Computed values

Crystal; System; Theory; Remark; Bader effective charge of the reacting Si atom at the reaction's saddle point [e]; Bader effective charge of the reacting N atom at the reaction's saddle point [e]; Bader effective charge of the reacting F atom at the reaction's saddle point [e]; Bader effective charge of the reacting H atom at the reaction's saddle point [e]
β-Si3N4(0001) with 6.0 Cl and 6.0 NH per nm²; "etch step (*N)SiCl3 + HF(g) → *NH + SiCl3F(g) (HF breaking the last Si-N back bond; once the site has reacted with 2 HCl), 1.50 nm² cell"; r²SCAN+rVV10; "includes the strain of a crowded layer; charges from the smooth valence density"; 2.91; -2.14; -0.79; 0.59